DFT results

Formula & Symmetry & Functional & Mean electron mass [m_e] \\
\hline
BiGa$_{6}$PO$_{14}$ & #160 & DFT (PBE) & 0.55 \\